Formula, Symmetry, Functional, Remark, Formation enthalpy [eV atom⁻¹]
Cs2AgGaCl6, Fm-3m, HSE06, doubtful: it includes the strain energy of another functional's geometry, -1.5
Sr2CdIn3, Cm, PBEsol, -, -0.5
RbCs2OCl, P4/mbm, PBEsol+D3(BJ), -, -1.7
RhPtCu4, P4/mmm, optB86b-vdW, -, 0.0
GePb3SiC4Sn, P1, AM05+SOC, doubtful: it includes the strain energy of another functional's geometry, 1.0
V2MoIr, Fm-3m, SG4, -, -0.3
ScIn2S4, Imma, r2SCAN+SOC, -, -1.2
HfZr4Zn, P4/mmm, optB88-vdW, doubtful: it includes the strain energy of another functional's geometry, -0.1